When one NO molecule in H-containing amorphous SiBCN (8 at.% H, simulated as Si28B24N54C8H10) (at one cell's bottleneck, in a ring of 8 Si, 3 B and 11 N atoms, centred 1.95 Å from the nearest atom of the undisturbed glass, closest contact O to H 2.00 Å) is calculated with r²SCAN+rVV10 (remark: not checked against measurements; the glass is a bond-switching model; the search can miss sites where the gas takes an electron or reacts; for the intact gas, which may also react with the glass; counted from a lower form of the glass), the energy barrier for diffusion along the easiest path through the glass (highest point minus lowest-energy site) is 1.19 eV.
When one Kr atom in a-TiSi2O6 is calculated with PBE0-D3(BJ) on r²SCAN+rVV10 geometries (remark: not checked against measurements; a learned potential made the glass; in some cells counted from a lower form of the glass), the energy barrier for diffusion along the easiest path through the glass (highest point minus lowest-energy site, median of 5 supercells) is 2.20 eV.